Simulation summary

DFT-r2SCAN gives Cu<sub>6</sub>ZnAl<sub>3</sub> (space group No. 11) a theoretical band gap of 0.0 eV. DFT-r2SCAN predicts that ThSn2O6 (space group C2/m) has a theoretical band gap of 3.5 eV.